Interstitial N (N_i) in 3C-silicon carbide (3C polytype, charge +2, spin 1/2, about C2v symmetry, nucleus: C with 4 Si at 1.83 to 1.90 Å, 2.72 Å from the atom with the most spin, mean of 4 alike) was studied in HSE06, where its principal ¹³C hyperfine coupling constant of smallest magnitude equals 5.32 MHz, its principal ¹³C hyperfine coupling constant of intermediate magnitude equals 5.42 MHz, its largest-magnitude principal value of the ¹³C hyperfine tensor equals 12.2 MHz and its core-polarization contribution to the ¹³C isotropic hyperfine coupling constant equals -1.92 MHz.